First-principles data

Formula	System	Theory	Remark	E_ea (positively polarised face) [eV]
free-standing HfO2 slab (parent phase: polar orthorhombic Pca21, orientation: (011), cation layers: 8)	polar axis c, with 3 × (O replaced by 2 F) on each face per 37 Å² cell	one-shot HSE06 on r2SCAN+rVV10 orbitals and geometries	not checked against measurements; the k-mesh can miss a band edge	3.66